Calculated properties

| Crystal | Symmetry | Theory | Result |
|---|---|---|---|
| Na2Mg(SO4)2·16H2O | P-1, no. 2 | r2SCAN+rVV10 | C11 43.7 GPa; C12 21.1 GPa; C13 23.9 GPa; C22 43.4 GPa; C23 23.8 GPa; C33 43.4 GPa |
| SrAu3Sc4O12 | Im-3, no. 204 | r²SCAN | net spin magnetic moment including spin–orbit interaction 0.90 μB per formula unit |
| ZrPtZn2 | F-43m, no. 216 | r²SCAN | λ_dip (reflectance) 400 nm; R at the reflectance dip 42 % |
| Pd4Zn3 | R-3, no. 148 | r²SCAN | ε″ (interband, 3 eV) 9.2; ε″ (interband, 5 eV) 5.9 |
| KPuTiO6 | P-31c, no. 163 | r2SCAN shifted to the HSE06 gap | photon energy hν at the 1 per micron onset of direct absorption 3.23 eV; calculated optical absorption onset relative to Eg 0.12 eV; photon energy hν at the 10 per micron onset of direct absorption 3.43 eV; direct contribution to the absorption coefficient at 589 nm 0.00 per μm; limiting efficiency of a 0.5-micrometre-thick solar cell based on the direct absorption spectrum 2.7 % |
| MgRhPt6 | P4/mmm, no. 123 | r²SCAN | density of states at the Fermi energy 1.16 per eV per atom |
| layered Na2Fe(PO4)F | - | r2SCAN+U shifted to the HSE06 gap | refractive index along the a axis at 589 nm 1.61; real part of the refractive index for E ∥ b at 589 nm 1.60; index of refraction along c at a wavelength of 589 nm 1.61 |
| HfNTe | Pmmn, no. 59 | r2SCAN+rVV10 | ε″ (interband, 0.5 eV) 0.76; ε″ (interband, 0.75 eV) 0.70; ε″ (interband, 1 eV) 1.2; ε″ (interband, 1.25 eV) 1.3; ε″ (interband, 1.5 eV) 0.88; ε″ (interband, 2 eV) 0.42 |
| PtCu | P-6m2, no. 187 | r²SCAN | formation energy from the elements -0.16 eV/atom |
| Sc8C3O3N | R-3m, no. 166 | r²SCAN | Drude plasma energy ħΩ_p 2.76 eV; rms band velocity at the Fermi level 4.40 ×10⁵ m/s; ρλ 29.3 ×10⁻¹⁶ Ω m²; lowest plasma frequency ωp 2.59 eV; highest plasma frequency ωp in any direction 2.84 eV; ρλ product along the best axis 27.9 ×10⁻¹⁶ Ω m² |
| InSbSe | Pm | r2SCAN+rVV10 | C11 44.4 GPa; C12 17.7 GPa; C13 8.1 GPa; C22 68.6 GPa; C23 10.1 GPa; C33 27.8 GPa |
| Sr2Pd2Sb3 | Cmcm, no. 63 | r2SCAN+rVV10 | bare Drude plasma energy 2.77 eV; minimum unscreened plasma energy over polarizations 1.79 eV; lowest-energy plasmon 12.78 eV; localized surface plasmon resonance quality factor −ε1/ε2 at 633 nm 0.20; solar absorptance αs (opaque) 49 %; visible light transmission (VLT) through a 10 nm film 39 % |
| Nb5Al2C3 | R-3m | r²SCAN | Nb 4d partial density of states at the Fermi level per eV per Nb atom 0.47; Al 3p partial density of states at the Fermi level per eV per Al atom 0.063; C 2p partial density of states at the Fermi level per eV per C atom 0.11 |
| MgAg2ZnIn | P3m1, no. 156 | r²SCAN | Ag 4d partial density of states at the Fermi level per eV per Ag atom 0.034; Zn 3d partial density of states at the Fermi level per eV per Zn atom 0.005; In 5s partial density of states at the Fermi level per eV per In atom 0.049; In 5p partial density of states at the Fermi level per eV per In atom 0.52 |
| MnPt6Cu | Fm-3m, no. 225 | r²SCAN | avg. Bader charge (Mn) 1.13 e; avg. Bader charge (Pt) -0.27 e; avg. Bader charge (Cu) 0.51 e |
| Ba8Pt3Si43 | R32, no. 155 | r²SCAN | Ba 5d partial density of states at the Fermi level per eV per Ba atom 0.34; Pt 5d partial density of states at the Fermi level per eV per Pt atom 0.082; Si 3p partial density of states at the Fermi level per eV per Si atom 0.16 |